η2-CuAl (space group C2/m), (10-1) surface by r2SCAN → workfunction 4.41 eV
tetragonal yttrium cadmium germanide (Y2CdGe2) (space group No. 127), (100) facet by r2SCAN → workfunction 4.01 eV
perovskite-type BRh3Tm(211) slab by r2SCAN → workfunction 4.13 eV
tetragonal intermetallic NiZnAl4(112) slab (space group No. 141), no spin by r2SCAN → workfunction 4.31 eV
orthorhombic Ge2Sb2Zr5(100) slab (space group No. 64) by r2SCAN+rVV10 → workfunction 4.59 eV
L21 Au2InSc(111) slab by r2SCAN → workfunction 4.48 eV
orthorhombic intermetallic TmPdGa2(010) slab (space group No. 63) by r2SCAN → workfunction 4.45 eV
trigonal scandium tantalum carbide (ScTa4C4) (space group No. 164), (10-12) facet by r2SCAN → workfunction 3.60 eV
orthorhombic molybdenum iridium boride (Mo2IrB2) (space group No. 58), (010) facet by r2SCAN → workfunction 5.19 eV
Co14Pd (space group P42/mnm), (001) surface by r2SCAN → workfunction 4.50 eV
trigonal intermetallic Mg3Au2Zn(10-13) slab (space group No. 164) by r2SCAN → workfunction 3.95 eV
VNi15Sn4 (space group P4/mmm), (115) surface, no spin by r2SCAN → workfunction 4.83 eV
tetragonal intermetallic Y2Ru5Ga9(103) slab (space group No. 139) by r2SCAN → workfunction 4.16 eV
cubic intermetallic AcAg(321) slab (space group No. 221) by r2SCAN → workfunction 2.73 eV
rhombohedral lanthanum telluride (La2Te) (space group No. 166), (0001) facet by r2SCAN+rVV10 → workfunction 3.08 eV
ThPt2Zn4 (space group P42/mnm), (310) surface by r2SCAN → workfunction 3.75 eV